DFT results

BaSn₂F₅I in Pmma / HSE06 / calculated widest gap in the density of states around EF 3.385 eV / calculated HOMO-LUMO energy gap ΔEHL 3.385 eV
FeCo₃ in I4/mmm / GGA-PBEsol / electronic density of states near the Fermi level (within about 0.4 eV) 1.185 states/eV per atom / near-EF spin polarization -36.98 % / maximum local spin moment 2.554 Bohr magnetons
CaCuPtO4 in Imma, neutral Pt vacancy, 28-atom cell / LDA+U (remark: doubtful: the moment doesn't fit the electron count, so bands are partly filled on this k-mesh) / calculated HOMO-LUMO energy gap ΔEHL 0.000 eV
CdInSbSe, thin (112̄0)-oriented layer, about 9 Å thick, orientation given in the ordered crystal's axes, with bismuth in place of the outermost antimony / LDA / electron affinity 3.99 eV
NbMoAl6 in C2/m, (010) surface, 9.7 Å film / GGA-PBEsol / electronic density of states near the Fermi level (within about 0.2 eV) 0.329 states/eV per atom / maximum local spin moment 0.000 Bohr magnetons
FePt₄Pd₄ in I4/mmm / LDA / magnetization M 0.59 μB per atom
CrB-type yttrium monosilicide / r2SCAN+SOC / electronic density of states near the Fermi level (within about 0.4 eV) 0.495 states/eV per atom
Fe3Co4Ge2 in P-3m1, Ga substituting for Ge, 1 in 8 / GGA-PBEsol / electronic density of states near the Fermi level (within about 0.4 eV) 0.780 states/eV per atom / near-EF spin polarization -44.29 % / net spin magnetization integrated over the cell 49.96 Bohr magnetons / maximum local spin moment 2.778 Bohr magnetons
Zr₃Zn₂O(001) slab in P4₁32, 5.4 Å thick film / r²SCAN / electron work function 3.41 eV
CaZnAsCl, S substituting for Cl in a sheet, 1 in 8 / r²SCAN / substitution energy E_sub 2.25 eV
Hf₃TiAl₈ in R3m, Nb on the Ti site (NbTi), 1-in-4 replacement / r2SCAN+D3(BJ)+SOC (remark: doubtful: it includes the strain energy of another functional's geometry) / substitution energy E_sub 0.14 eV
Rh₂NiAl₃(110) slab in P4/mmm, 4.2 Å thick film / GGA-PBEsol / specific surface energy 2.06 J/m^2
wolframite-type scandium niobate, Zn on the Nb site (ZnNb), 1-in-4 replacement / r2SCAN-L / net spin magnetization integrated over the cell 3 Bohr magnetons / maximum local spin moment 0.680 Bohr magnetons
V₃Mo₂Ru(010) slab in Cmmm, 12.8 Å thick film / GGA-PBEsol / electron work function 4.59 eV
Ba₂In₂Bi₂P(010) slab in C2/m, 10.8 Å thick film / vdW-DF3-opt2 (remark: doubtful: it includes the strain energy of another functional's geometry) / specific surface energy 0.67 J/m^2
NbVMo3 in Cmcm, (110) surface, 8.5 Å film / HSE06 / electron work function 4.17 eV